compound & space group & theory & rms vibrational amplitude of Ge in the a direction at 298 K [angstrom] & Ge rms displacement from equilibrium along b, ⟨u_b²⟩^(1/2), at 298 K [angstrom] & u_rms,∥c(Ge, 298 K) [angstrom] & rms vibrational amplitude of O in the a direction at 298 K [angstrom] & O rms displacement from equilibrium along b, ⟨u_b²⟩^(1/2), at 298 K [angstrom] & u_rms,∥c(O, 298 K) [angstrom] \\
\hline
Ga₂Al₂GeO₈ & No. 12 & r2SCAN & 0.065 & 0.051 & 0.057 & 0.074 & 0.062 & 0.073 \\